compound, space group, method, remark, net magnetization [μ_B/atom]
RhRuGeAs₃, Pm, r2SCAN, -, 0.0
NiEuSb, P6₃/mmc, r2SCAN, -, 2.2
rucklidgeite (Bi₂PbTe₄), -, r²SCAN+rVV10, -, 0.0
GaBaSiH, P3m1, r²SCAN+rVV10, -, 0.0
Eu₃O₄Br, P4/mmm, r2SCAN, the magnetic order is undecided, 2.2
Sc₂LiPo₂Te₂, P3̄m1, r²SCAN+rVV10, -, 0.0
potassium tetrahydridozincate (K₂ZnH₄), Fddd, r²SCAN+rVV10, -, 0.0
BaMo4P3, P4/mmm, PBE, -, 0.0